Pd2GeS6 (space group C2/m); r2SCAN+D3(BJ); mean distance from the S site to its 3 nearest neighbours: 2.385 Å
Pt₅PdS₁₂ (space group No. 12); r2SCAN+D3(BJ); mean distance from the S site to its 3 nearest neighbours: 2.385 Å